P substituting for Si at the B20 CoSi(001)/Ti-terminated TiN(111) coincidence interface, substituting on the most open Si site, one solute atom per 1.15 nm², matched at 6:15 surface cells, rotated by 0°, TiN strained by 1.5% and -2.4% by r²SCAN (remark: not checked against measurements; an idealized interface, with no sites tried inside the TiN; the host has moments that may be an artifact; the interface was relaxed in a higher electronic state) -> segregation energy from a substitutional site in bulk CoSi (negative if bound) -0.44 eV